* Cu1 Ir8 in I4/mmm, #139: DFT (r2SCAN) real dielectric function ε1(633 nm) -25, optical dielectric constant (imaginary part, 633 nm) 39
* Sn1 Ti1 Y1 in P4/nmm, #129: DFT (r2SCAN) real dielectric function ε1(633 nm) 5.3, optical dielectric constant (imaginary part, 633 nm) 18
* CaCu5-type YbNi5: DFT (r2SCAN) real dielectric function ε1(633 nm) -8.7, optical dielectric constant (imaginary part, 633 nm) 21
* Al3 Ni1 Ti2 in P6_3/mmc, #194: DFT (r2SCAN) real dielectric function ε1(633 nm) -0.55, optical dielectric constant (imaginary part, 633 nm) 22
* In1 N2 S1 Y4 in P-6m2, #187: DFT (r2SCAN) real dielectric function ε1(633 nm) 4.1, optical dielectric constant (imaginary part, 633 nm) 7.7
* Hf1 Zn1 in Pm-3m, #221: DFT (r2SCAN) real dielectric function ε1(633 nm) 5.7, optical dielectric constant (imaginary part, 633 nm) 27
* MgZrRh in Pnma: DFT (r2SCAN) real dielectric function ε1(633 nm) 0.05, optical dielectric constant (imaginary part, 633 nm) 19
* Mo1 Rh1 Ta4 in P4/mmm, #123: DFT (r2SCAN) real dielectric function ε1(633 nm) -7.0, optical dielectric constant (imaginary part, 633 nm) 28
* Pt1 Ru1 Zr6 in I4/mmm, #139: DFT (r2SCAN) real dielectric function ε1(633 nm) -7.3, optical dielectric constant (imaginary part, 633 nm) 27
* Ga1 Pt2 Ti1 Zn2 in Pmc2_1, #26: DFT (r2SCAN) real dielectric function ε1(633 nm) 5.1, optical dielectric constant (imaginary part, 633 nm) 20
* Ir1 Sc3 Zn2 in Cmmm, #65: DFT (r2SCAN) real dielectric function ε1(633 nm) -1.6, optical dielectric constant (imaginary part, 633 nm) 17
* Au2 Mg3 Zn3 in Cmcm, #63: DFT (r2SCAN) real dielectric function ε1(633 nm) -16, optical dielectric constant (imaginary part, 633 nm) 15